Within r²SCAN, MgTiCu4 (P4/mmm) is found to have a net spin moment of 0.00 μB/atom.
LiScI4 (C2/m) was studied in r²SCAN shifted to the HSE06 gap+SOC, where its long-wavelength index of refraction equals 2.18, its high-frequency dielectric constant equals 4.75, its n(589 nm) equals 2.34, its birefringence in the long-wavelength limit equals 0.126, its birefringence Δn at 589 nm equals 0.186 and its direct absorption onset at α = 1 μm⁻¹ equals 2.34 eV.
Within r²SCAN, Fe4Rh3Pt2 (C2/m, No. 12) is found to have a formation energy from the elements of -0.20 eV per atom.
Ti3NiPd3As4 (Pm, No. 6) was studied in r²SCAN, where its DOS(E_F) equals 0.22 per eV per atom.